First-principles data

At the r²SCAN with HSE06 band edges level, a F-on-O antisite defect in B2 Bi1 F1 O4 in No. 145 (site 3a at 0.15 0.59 0.31) (remark: further charges may be stable) shows a zero-phonon line (ZPL) for hole capture at q = -1 of 3.87 eV, a relaxation energy E$_{rel}$ (hole capture, initial charge -1) of 1.20 eV, a mean phonon energy ħω for hole capture at q = -1 of 47 meV, a classical nonradiative hole-trapping barrier (defect charge -1 before capture) of 1.49 eV, a peak emission energy E$_{em}$ for hole capture at charge -1 (if radiative) of 2.67 eV and a luminescence band width at 300 K for capture of a hole by the defect with charge -1 of 0.66 eV.
At the DFT-r2SCAN level, a (130) slab of Ga1 N2 Zr4 in No. 63 (outermost layer Ga, subsurface Zr) shows a workfunction of 3.60 eV.
At the DFT-HSE06 level, the (100) surface of VOF3 in P21/c (ending in F over O, from the bulk band edges) shows an electron affinity χ of 5.84 eV.
At the r²SCAN with HSE06 band edges level, a S-on-Ga antisite defect in orthorhombic AgGaS$_{2}$ shows a zero-phonon line for electron capture in charge state 0 of 1.30 eV, a lattice relaxation energy for electron capture by the 0 charge state of 0.48 eV, a mean phonon energy E$_{ph}$ for capture of an electron by the 0 charge state of 25 meV, a classical ΔE$_{b}$ for nonradiative electron capture at charge 0 of 0.35 eV, a PL band maximum ħω_max for radiative capture of a CBM electron in charge state 0 of 0.82 eV and a luminescence band width at 300 K for capture of an electron by the defect with charge 0 of 0.39 eV.
At the DFT-r2SCAN level, a (10$\bar{1}$0) slab of Dy1 In1 Mg1 in No. 189 (outermost layer Mg, subsurface In and, on the other side, outermost layer Dy1 In1 Mg1, subsurface Mg) shows an avg. surface energy γ$_{s}$ of 1.25 J/m2 and a tensile surface stress averaged over both faces and all in-plane directions of 0.6 N/m.
According to r²SCAN with HSE06 band edges, Al on Si's site in AgCuHgSiSe4 in I-4 has a transition level ε(0/-1) measured from the VBM of 0.04 eV and a transition level ε(0/-1) measured down from the CBM of 0.81 eV.
At the r²SCAN+U level, a (111) slab of Fe1 O4 Sb1 in No. 65 (outermost layer 2 O, subsurface FeSb, from the bulk band edges) shows an ionisation energy of 7.65 eV.
According to DFT-r2SCAN, a (001) slab of Sc8 Te3 in No. 12 (outermost layer 2 Sc, subsurface Te) has a workfunction of 3.44 eV.
At the r²SCAN with HSE06 band edges level, F on O's site in SrWO4 in P4/nbm (remark: further charges may be stable) shows a luminescence band width at 300 K for capture of a hole by the defect with charge 0 of 0.60 eV.
At the DFT-r2SCAN level, a (001) slab of Hf7 O16 Zr1 in No. 1 (outermost layer 2 O, subsurface 2 O, 2 Hf, 2 Hf, 2 O, 2 O, 2 O, 2 O and HfZr, from the bulk band edges) shows an ionisation energy of 8.03 eV.
According to r²SCAN+rVV10 with HSE06 band edges, Se vacancy in AgHg2AlSe4 in I-42m (in the growth that favours it most) (remark: further charges may be stable) has an E$_{form}$ (E$_{F}$ at midgap) of 1.27 eV.
At the DFT-HSE06 level, Ti on Zn's site in ZnInGaO4 in R3m (remark: further charges may be stable) shows a transition level ε(+2/+1) measured from the VBM of 2.92 eV, a transition level ε(+2/+1) measured down from the CBM of 0.11 eV, a transition level ε(+1/0) measured from the VBM of 3.00 eV and a transition level ε(+1/0) measured down from the CBM of 0.03 eV.
According to r²SCAN with HSE06 band edges, a Li-on-Be antisite defect in Be1 Li1 N1 in No. 14 has a transition level ε(0/-1) measured from the VBM of 1.26 eV and a transition level ε(0/-1) measured down from the CBM of 2.64 eV.
According to r²SCAN+rVV10 with HSE06 band edges, F substituting for S in Cd1 Cu2 S2 Sn1 Te2 in No. 42 (remark: further charges may be stable) has a transition level ε(+1/-1) measured from the VBM of 0.30 eV and a transition level ε(+1/-1) measured down from the CBM of 0.27 eV.
According to DFT-HSE06, the (11-20) surface of rhombohedral FeF3 in R-3c (ending in 2 F over F, from the bulk band edges) has an ionisation energy of 12.14 eV.
According to r²SCAN with HSE06 band edges, N on Al's site in AlN in F-43m has an unpaired-spin count for q = +2 of 0.00, an unpaired-spin count for q = +1 of 1, an unpaired-spin count for q = 0 of 0.00, an unpaired-spin count for q = -1 of 1 and an unpaired-spin count for q = -2 of 0.00.